DFT results

* AlB2-type ZrB2 (space group P6/mmm): GGA-PBE crystal density 6.099 g/cm^3, mean nearest-neighbour distance 2.067 angstrom, lattice parameter a 3.168 angstrom, unit cell dimension c 3.535 angstrom, mean Zr-site bond distance (CN = 12) 2.543 angstrom [experiment: density 6.17 g/cm³ (298 K), a = 3.169, c = 3.53 Å (hexagonal)]
* TaMoS4 (space group P-6m2), +2.4% biaxial strain in the (0001) plane: LDA electronic DOS in a window of about ±0.2 eV centered on the Fermi energy 0.412 states/eV per atom